With TASK, we obtain for Cu2 Ga1 Sr1 [R-3m] (remark: not checked against measurements) a G/A (ballistic) across (0001) of 0.180 ×10¹⁵ S/m², a G/A (ballistic) across (10-10) of 0.735 ×10¹⁵ S/m², a G/A (ballistic) across (11-20) of 0.722 ×10¹⁵ S/m², a G/A (ballistic) across (10-11) of 0.715 ×10¹⁵ S/m² and a ⟨G/A⟩ in the ballistic limit, averaged over all plane normals of 0.590 ×10¹⁵ S/m². Calculations on CoIn3 [P42/mnm] (r2SCAN structure) with LAK yield a G/A (ballistic) across (001) of 0.195 ×10¹⁵ S/m², a G/A (ballistic) across (100) of 0.175 ×10¹⁵ S/m², a G/A (ballistic) across (110) of 0.166 ×10¹⁵ S/m², a G/A (ballistic) across (101) of 0.177 ×10¹⁵ S/m² and a G/A (ballistic) across (111) of 0.176 ×10¹⁵ S/m². Calculations on δ-TaN [Fm-3m] (r2SCAN structure) with HSE06 (remark: the lattice has imaginary phonons at 295 K in one or more functionals) yield a G/A (ballistic) across (001) of 1.48 ×10¹⁵ S/m², a G/A (ballistic) across (110) of 1.65 ×10¹⁵ S/m² and a G/A (ballistic) across (111) of 1.69 ×10¹⁵ S/m². With HSE06, we obtain for α-Ti [P63/mmc] (r2SCAN structure) (remark: the lattice has imaginary phonons at 295 K in one or more functionals) a G/A (ballistic) across (0001) of 0.590 ×10¹⁵ S/m², a G/A (ballistic) across (10-10) of 0.540 ×10¹⁵ S/m², a G/A (ballistic) across (11-20) of 0.548 ×10¹⁵ S/m² and a G/A (ballistic) across (10-11) of 0.556 ×10¹⁵ S/m². Calculations on Au5 Sr1 [P6/mmm] (r2SCAN-relaxed structure) with r²SCAN yield a G/A (ballistic) across (0001) of 0.713 ×10¹⁵ S/m², a G/A (ballistic) across (10-10) of 0.470 ×10¹⁵ S/m², a G/A (ballistic) across (11-20) of 0.487 ×10¹⁵ S/m² and a G/A (ballistic) across (10-11) of 0.654 ×10¹⁵ S/m². With r²SCAN, we obtain for D019 ZrNi3 [P63/mmc] (r2SCAN structure) a G/A (ballistic) across (0001) of 0.355 ×10¹⁵ S/m², a G/A (ballistic) across (10-10) of 0.180 ×10¹⁵ S/m², a G/A (ballistic) across (11-20) of 0.180 ×10¹⁵ S/m² and a G/A (ballistic) across (10-11) of 0.281 ×10¹⁵ S/m². Calculations on L12 Pt3Zn (r2SCAN-relaxed structure) with HSE06 yield a G/A (ballistic) across (001) of 0.997 ×10¹⁵ S/m², a G/A (ballistic) across (110) of 0.990 ×10¹⁵ S/m² and a G/A (ballistic) across (111) of 1.01 ×10¹⁵ S/m². With HSE06, we obtain for Al2 Lu1 Ni1 [Cmcm] (at the r2SCAN equilibrium geometry, lattice constants ordered a < c < b) a G/A (ballistic) across (001) of 0.338 ×10¹⁵ S/m², a G/A (ballistic) across (100) of 0.551 ×10¹⁵ S/m², a G/A (ballistic) across (010) of 0.374 ×10¹⁵ S/m², a G/A (ballistic) across (110) of 0.546 ×10¹⁵ S/m², a G/A (ballistic) across (101) of 0.504 ×10¹⁵ S/m² and a G/A (ballistic) across (011) of 0.390 ×10¹⁵ S/m². With LAK, we obtain for Mo1 O6 Rh2 [P42/mnm] (r2SCAN-relaxed structure) (remark: it has a gap, or nearly one, in some functional, so may be no metal) a G/A (ballistic) across (001) of 0.0703 ×10¹⁵ S/m², a G/A (ballistic) across (100) of 0.0571 ×10¹⁵ S/m², a G/A (ballistic) across (110) of 0.0606 ×10¹⁵ S/m², a G/A (ballistic) across (101) of 0.0603 ×10¹⁵ S/m² and a G/A (ballistic) across (111) of 0.0615 ×10¹⁵ S/m². With r²SCAN with spin–orbit coupling, we obtain for half-Heusler MgAuSn [F-43m] (remark: not checked against measurements) a G/A (ballistic) across (001) of 0.583 ×10¹⁵ S/m², a G/A (ballistic) across (110) of 0.585 ×10¹⁵ S/m², a G/A (ballistic) across (111) of 0.612 ×10¹⁵ S/m² and a ⟨G/A⟩ in the ballistic limit, averaged over all plane normals of 0.594 ×10¹⁵ S/m². With HSE06, we obtain for lutetium tritelluride (LuTe3) [Cmcm] (at the r2SCAN equilibrium geometry, lattice constants ordered a < c < b) (remark: without dispersion, so weakly bound layers or chains may lie too far apart) a G/A (ballistic) across (111) of 0.417 ×10¹⁵ S/m². Calculations on nickelphosphide (trinickel phosphide) (r2SCAN-relaxed structure) with PBEsol yield a G/A (ballistic) across (001) of 0.596 ×10¹⁵ S/m², a G/A (ballistic) across (100) of 0.337 ×10¹⁵ S/m², a G/A (ballistic) across (110) of 0.333 ×10¹⁵ S/m², a G/A (ballistic) across (101) of 0.566 ×10¹⁵ S/m² and a G/A (ballistic) across (111) of 0.537 ×10¹⁵ S/m². With r²SCAN with spin–orbit coupling, we obtain for Ag1 In2 Na3 [Fd-3m] (r2SCAN-relaxed structure) a G/A (ballistic) across (001) of 0.219 ×10¹⁵ S/m², a G/A (ballistic) across (110) of 0.219 ×10¹⁵ S/m² and a G/A (ballistic) across (111) of 0.212 ×10¹⁵ S/m². Calculations on LaRu4B4 [P42/n] (r2SCAN structure) with r²SCAN with spin–orbit coupling yield a G/A (ballistic) across (001) of 0.474 ×10¹⁵ S/m², a G/A (ballistic) across (100) of 0.357 ×10¹⁵ S/m², a G/A (ballistic) across (110) of 0.364 ×10¹⁵ S/m², a G/A (ballistic) across (101) of 0.454 ×10¹⁵ S/m² and a G/A (ballistic) across (111) of 0.437 ×10¹⁵ S/m². Calculations on Rh1 Sn2 [Cmce] (relaxed using the r2SCAN functional, b the shortest axis and a the longest) with r²SCAN yield a G/A (ballistic) across (111) of 0.374 ×10¹⁵ S/m². Calculations on Ba3 Pb5 [Cmcm] (crystal structure from r2SCAN, cell edges b, a, c in order of increasing length) with r²SCAN with spin–orbit coupling yield a G/A (ballistic) across (111) of 0.145 ×10¹⁵ S/m².